N2SZr2 (space group P63/mmc), ion: Cu, by: interstitial, directions: 1 | a search for hops corrected in HSE06 (with a learned potential, which alone relaxed some or all structures) | HSE06 migration barrier of interstitial Cu along the lowest-energy path: 2.183 eV
chalcopyrite As2GeMg, face: (1 0 2) | a search for surface states (r²SCAN+rVV10) | calculated surface bandgap Eg: 0.81 eV
chalcopyrite As2MgSn | r²SCAN+rVV10 | bulk elastic modulus: 55 GPa
Mo3Co3N (space group Fd-3m) | r2SCAN | density: 9.52 g cm⁻³ | energy relative to competing phases: 12 meV atom⁻¹ | cohesive energy (E_coh): 5.27 eV per atom | DOS at the Fermi level: 0.64 per eV per atom
CsCl-type AlSc | r²SCAN+rVV10 | E_form: -0.48 eV per atom
ThP (space group Fm-3m) | r2SCAN | E_form: -1.74 eV per atom [lab value: formation enthalpy = -83.2 kcal/mol, or -1.8 eV/atom (single crystal, 298 K)]
CuPt2S4(001) surface (space group P2/m) | r2SCAN (remark: may be polar) | specific surface energy: 0.78 J/m2
ClS6SiSm3 (space group P21) | the study of doping limits (r²SCAN, against HSE06's band edges) | n-type doping limit below the conduction band minimum: 1.05 eV | p-type doping limit relative to the valence band maximum: 0.96 eV
La2O9W2 (space group P-1), Cu(i) center | r²SCAN, against HSE06's band edges | position of the defect's donor level below E_CBM: 0.26 eV | acceptor level position above Ev: 4.23 eV | trap depth of the deepest defect level, relative to the nearest band edge: 1.76 eV
Cu2HgS2Se2Sn(100) surface (space group C2) | r²SCAN+rVV10 | valence band maximum below the vacuum level: 5.07 eV
InPSeZn (space group R3m) | HSE06 | calculated minimum direct energy gap: 1.77 eV | bandgap calculated with spin–orbit coupling (SOC): 1.70 eV
Pr2MgSb4 (space group P-4m2) | r²SCAN+rVV10 | E_form: -0.93 eV per atom
Co7Nb8O48Sr16Tl (space group Fm-3m), treated as non-magnetic | r²SCAN+U | density: 6.08 g cm⁻³
Sb2Sc3Te (space group Immm) | r²SCAN+rVV10 | calculated band gap Eg: 0.00 eV
N4Sc3Zr (space group Cmmm) | r2SCAN | density: 5.08 g cm⁻³ | energy relative to competing phases: -1 meV atom⁻¹ | cohesive energy (E_coh): 6.78 eV per atom | DOS at the Fermi level: 0.15 per eV per atom
Al31C16S8ScSe8 (space group P1) | r²SCANh | E_form: -0.67 eV per atom